DFT results

With DFT (LDA), we obtain for neutral copper at an interstitial site (Cu_i) in In5N2PAs2 in Cm (relative to the pure elements, supercell of 30 atoms) (remark: doubtful: it includes the strain energy of another functional's geometry) a formation energy of 0.54 eV.
Calculations on a neutral silicon-site vacancy (V_Si) (site 4 of 4) in TiNi3Si4 in Pm (relative to the pure elements, supercell of 32 atoms) with DFT-r2SCAN yield a formation energy of 1.33 eV.
With DFT-PBEsol, we obtain for a neutral C interstitial in Sc2BiTe in R3m (28-atom cell, from the pure elements) a formation energy of 1.95 eV.
With DFT-HSE06, we obtain for a neutral Hf vacancy (8-fold site) in Hf3TaRu2 in P4/mmm (24-atom cell, from the pure elements) (remark: doubtful: it includes the strain energy of another functional's geometry) a formation energy of 4.81 eV.
With AM05, we obtain for a neutral indium-site vacancy (V_In) (site 5 of 8) in ordered InP0.375As0.625 in R3m (relative to the pure elements, supercell of 48 atoms) (remark: doubtful: it includes the strain energy of another functional's geometry) a formation energy of 3.59 eV.
With optPBE-vdW, we obtain for a neutral aluminum-on-copper antisite (Al_Cu) in HfTiCo2Cu2Al2 in P-4m2 (relative to the pure elements, supercell of 32 atoms) (remark: doubtful: it includes the strain energy of another functional's geometry) a formation energy of 0.01 eV.
Calculations on a neutral aluminum-site vacancy (V_Al) (site 4 of 4) in InGaAl4As6 in P3m1 (relative to the pure elements, supercell of 48 atoms) with SevenNet-l3i5 (machine-learned potential) yield a formation energy of 2.38 eV.
With r²SCAN+SOC, we obtain for a neutral selenium-site vacancy (V_Se) (site 3 of 6) in ZrTiSe3Te in Pm (relative to the pure elements, supercell of 24 atoms) (remark: doubtful: it includes the strain energy of another functional's geometry) a formation energy of 3.39 eV.
With DFT-r2SCAN, we obtain for a neutral Si-on-Zn antisite in BaZn2Si2 in I4/mmm (25-atom cell, from the pure elements) a formation energy of 0.98 eV.
Calculations on a neutral gallium-site vacancy (V_Ga) (4-fold site) in Sr2Pt4Ga3As in C222 (relative to the pure elements, supercell of 30 atoms) with DFT-PBEsol yield a formation energy of 1.06 eV.
With DFT-r2SCAN, we obtain for a neutral copper-site vacancy (V_Cu) in Ir2CuZn in P4mm (relative to the pure elements, supercell of 32 atoms) a formation energy of 1.08 eV.
With DFT-PBEsol, we obtain for a neutral germanium-site vacancy (V_Ge) in CaRhGeSi2 in I4mm (relative to the pure elements, supercell of 25 atoms) a formation energy of 1.98 eV.
With DFT (LDA), we obtain for a neutral Se vacancy in K2Sc2Bi2Se in I4/mmm (35-atom cell, from the pure elements) (remark: doubtful: it includes the strain energy of another functional's geometry) a formation energy of 3.77 eV.
With r²SCAN+D4, we obtain for a neutral bromine-site vacancy (V_Br) in Cs2TeCl4Br2 in I4/mmm (relative to the pure elements, supercell of 36 atoms) a formation energy of 1.85 eV.
Calculations on neutral hydrogen at an interstitial site (H_i) in AgHg2InSe4 in I-42m (relative to the pure elements, supercell of 32 atoms) with DFT-HSE06 (remark: doubtful: it includes the strain energy of another functional's geometry) yield a formation energy of 1.49 eV.
Calculations on a neutral germanium-site vacancy (V_Ge) (site 2 of 2) in Zr2Ge in P31m (27-atom simulation cell, Ge-rich chemical potentials) with DFT-HSE06 (remark: doubtful: it includes the strain energy of another functional's geometry) yield a formation energy of 4.18 eV.
With DFT-PBEsol, we obtain for a neutral indium-site vacancy (V_In) in Hf2InC MAX phase (relative to the pure elements, supercell of 32 atoms) a formation energy of 2.99 eV.
Calculations on a neutral zinc-site vacancy (v_Zn) in V4ZnC2S in P-6m2 (relative to the pure elements, supercell of 32 atoms) with MACE-MPA-0 (machine-learned potential) yield a formation energy of 2.03 eV.
Calculations on a neutral As vacancy (site 4 of 8) in GaAl3As4 in P3m1 (64-atom cell, from the pure elements) with r²SCAN+D3(BJ)-ATM (remark: doubtful: it includes the strain energy of another functional's geometry) yield a formation energy of 4.33 eV.
Calculations on a neutral silicon-site vacancy (V_Si) in β-KSiH3 (relative to the pure elements, supercell of 40 atoms) with TM (remark: doubtful: it includes the strain energy of another functional's geometry) yield a formation energy of 1.32 eV.
With DFT-HSE06, we obtain for a neutral As vacancy in SrRhAs in P63/mmc (24-atom cell, from the pure elements) (remark: doubtful: it includes the strain energy of another functional's geometry) a formation energy of 2.85 eV.
Calculations on a neutral cadmium-site vacancy (V_Cd) (site 3 of 5) in Cd5Hg2S6Se in Imm2 (relative to the pure elements, supercell of 28 atoms) with r²SCAN+D3(BJ)-ATM (remark: doubtful: it includes the strain energy of another functional's geometry) yield a formation energy of 4.62 eV.
Calculations on a neutral sodium-site vacancy (V_Na) (site 2 of 2) in Na2LaTlI6 in R3 (relative to the pure elements, supercell of 30 atoms) with DFT (LDA) (remark: doubtful: it includes the strain energy of another functional's geometry) yield a formation energy of 3.39 eV.
Calculations on the neutral platinum self-interstitial (Pt_i) in filled skutterudite LaPt4Ge12 (relative to the pure elements, supercell of 34 atoms) with DFT-HSE06 (remark: doubtful: it includes the strain energy of another functional's geometry) yield a formation energy of -0.41 eV.
Calculations on neutral hydrogen at an interstitial site (H_i) in MgCdZnS3 in Cm (relative to the pure elements, supercell of 36 atoms) with PET-OMat-S (machine-learned potential) yield a formation energy of 1.28 eV.
With MACE-MPA-0 (machine-learned potential), we obtain for a neutral indium-site vacancy (V_In) in LiPtIn2 in Fm-3m (relative to the pure elements, supercell of 32 atoms) a formation energy of -0.16 eV.
Calculations on a neutral Ti vacancy (site 5 of 5) in WTi5C4Si2 in P3m1 (48-atom cell, from the pure elements) with AM05 (remark: doubtful: it includes the strain energy of another functional's geometry) yield a formation energy of 6.98 eV.
Calculations on a neutral niobium-site vacancy (V_Nb) in Bi3NbO7 in C2221 (relative to the pure elements, supercell of 44 atoms) with vdW-DF2 (remark: doubtful: it includes the strain energy of another functional's geometry) yield a formation energy of 16.13 eV.
With DFT-PBEsol, we obtain for a neutral Te interstitial in Y2TeS in P63/mmc (32-atom cell, from the pure elements) a formation energy of 3.91 eV.
Calculations on a neutral Te vacancy in a sheet of WSTe (48-atom cell, from the pure elements) with DFT-PBEsol yield a formation energy of 1.62 eV.
Calculations on a neutral K interstitial in CsKCdSn in Amm2 (32-atom cell, from the pure elements) with DFT-HSE06 (remark: doubtful: it includes the strain energy of another functional's geometry) yield a formation energy of 0.95 eV.
Calculations on a neutral lanthanum-site vacancy (V_La) (site 2 of 3) in La3YO6 in P-6m2 (relative to the pure elements, supercell of 30 atoms) with r²SCAN+D3(BJ) (remark: doubtful: it includes the strain energy of another functional's geometry) yield a formation energy of 10.76 eV.